Cu1 Ga1 Ir1 Ta1 (F-43m) | r2SCAN | computed minimum direct band gap 1.22 eV | computed E$_{g}$^SOC 0.53 eV
AgNb2S4 (P3m1) | r2SCAN+rVV10 | enthalpy of formation -1.1 eV/atom
Ti5W (P-62m) | r2SCAN | V$_{zz}$(W) 1.75 ×10²¹ V/m² | EFG asymmetry (W) 0.00
Pd7 Te1 (Fm-3m) | r2SCAN | G 26.3 GPa | tensile modulus 74.9 GPa | transverse contraction ratio 0.43 | density 11.6 g cm⁻³ | bulk modulus B 168 GPa | universal elastic anisotropy (A$_{U}$) 3.8